Task: estimate the HSE06 on r2SCAN geometries result for a Zn atom (bonded to 4 O and 1 H; to 4 O without the defect; 1.87 Å from the defect) at interstitial H (charge -1; as H on metal; nearest metals In at 1.8 Å, Zn at 1.9 Å, In at 2.3 Å, Ga at 2.5 Å and Zn at 3.4 Å) in amorphous phase of In-Ga-Zn-O with 5:1:3 cation stoichiometry (remark: such values missed their lab check; a learned potential made the glass; usually not the lowest form at this charge; the sign means little, as η is near 1).
Answer: ⁶⁷Zn quadrupole coupling C_Q (eQV_zz/h) -13.1 MHz

Task: estimate the HSE06-D3//r2SCAN+rVV10 result for B₂H₆/α-cristobalite SiO₂(101) with 4.9 Si–CH₃ nm⁻² (adsorbed without dissociation, 0.61/nm²) (remark: not checked against measurements).
Answer: adsorption energy E_ads (negative = exothermic) -0.26 eV

Q: What does DFT-LDA give for wurtzite AlN alloyed with Sc at 41.7% of the cation sites (stress-free, single Al₂₈Sc₂₀N₄₈ special quasirandom structure, collective polarization reversal through the hexagonal-BN-like intermediate) (remark: the same calculation in r2SCAN+rVV10 missed its lab check; probably an upper bound; real films switch at far lower fields)?
A: The ideal coercive field from the steepest point of the switching energy profile, forward is 3.6 MV/cm and the Ec,int from the path's maximum slope, backward direction is 3.7 MV/cm.

Q: What does ωB97M-V//r2SCAN+rVV10 give for the reaction Mo(cht)(CO)3 → Mo(cht)(CO)2* + CO (Mo(cht)(CO)3 = tricarbonyl(cycloheptatriene)molybdenum) at a full inhibitor layer of acetylacetone (enol) (bound by Hacac + NH2* → C5H7O2* + NH3; 3.4 per nm²), less one molecule per cell, on amorphous Si₃N₄, surface groups: 4.3 NH₂/nm² + 4.3 NH/nm² (1.16 nm² periodic slab model) (remark: not checked against measurements; its edge-sharing tetrahedra may be unusually reactive; one patch of a glass that a learned potential made; the separated products may be too high; the slab has a lower form)?
A: The ΔE_rxn (separated reactants → separated products) is 1.42 eV.

Task: estimate the rev-vdW-DF2 result for an ordered monolayer of the sulfonic acid C8H18O3S (R-SO3H → RSO3* + ½ H2, R = octyl) on bare Mo(110) surface (remark: not checked against measurements; a small difference, which magnifies errors).
Answer: incremental reaction energy per added molecule (3.58 → 4.09 nm⁻², negative if exothermic) -3.4 eV and incremental reaction energy per added molecule (4.09 → 4.77 nm⁻², negative if exothermic) -3.4 eV

Task: estimate the r2SCAN+rVV10//rev-vdW-DF2 result for the surface reaction Al(N(CH₃)₂)2(ads) + TiCl₄(ads) → Al(N(CH₃)₂)2Cl(ads) + TiCl₃(ads) on Al-terminated Al₃Ti(110) (remark: the same calculation in rev-vdW-DF2 missed its lab check).
Answer: Ea relative to separately adsorbed reactants 0.79 eV

Q: What does HSE06 on r2SCAN geometries give for a Zn atom (bonded to 3 O; to 4 O without the defect; 1.61 Å from the defect) at an O vacancy (charge 0; the missing O was bonded to 1 In and 3 Zn; nearest metals Zn at 1.6 Å, Zn at 1.8 Å, In at 1.9 Å, Zn at 3.1 Å and Zn at 3.2 Å) in amorphous In-Zn oxide (In:Zn = 1:3) (remark: such values missed their lab check; a learned potential made the glass; it may ionize in a larger cell)?
A: The ⁶⁷Zn quadrupole coupling C_Q (eQV_zz/h) is 25.2 MHz.

Task: estimate the DFT (PBEsol) result for the band of the symmetric Ge-H stretch of GeH3 bonded to Si (one mode per cell) at the reacting site after the step GeH4(g) → GeH3* + H* (at the two atoms of one dimer (bare Si and bare Si)) on clean Si(001)-2×1 (2.4 nm² cell) (remark: the product may have lower forms).
Answer: bond length averaged over the stretching bonds 1.536 angstrom

Task: estimate the B2GP-PLYP-D3(BJ)//ωB97X-D3(BJ) result for dissociative ionisation of gas-phase As₂H₄ by electron impact, giving AsH₂⁺, neutral AsH₂ and 2 outgoing electrons (parent molecule: diarsane) (remark: this method's mean absolute error is over its lab check's limit).
Answer: thermochemical threshold Eth(0 K) 11.37 eV

Task: estimate the HSE06 hybrid DFT result for interstitial H (Hᵢ) in wurtzite GaN (No. 186).
Answer: nearest-neighbour H–N distance, charge state +1 1.01 angstrom and nearest-neighbour H–Ga distance, charge state -1 1.84 angstrom

Task: estimate the RPBE result for Si at a substitutional site (Si_W) in bcc W (remark: the same calculation in PBEsol missed its lab check).
Answer: relaxation volume -3.2 Å3, rate of change of formation energy with (110) in-plane biaxial tensile strain 68 meV/% and dE_f/dε (uniaxial stress ∥ [100], tensile ε > 0) 26 meV/%

Task: estimate the HSE06 (partly with r2SCAN force constants) + T-matrix and Boltzmann transport result for an As-on-Ga substitution (As_Ga) in ZnInGaO₄ (No. 160) (ordered supercell, charge state 0, 1E+20 defects/cc, isotropic average) (remark: the same calculation in r2SCAN missed its lab check; the real, disordered material conducts heat much less well).
Answer: lattice thermal conductivity at 300 K with a boundary scattering length of 20 nm 4.71 W m⁻¹ K⁻¹, lattice thermal conductivity at 300 K with a boundary scattering length of 100 nm 7.36 W m⁻¹ K⁻¹ and lattice thermal conductivity at 300 K with a boundary scattering length of 1000 nm 11.6 W m⁻¹ K⁻¹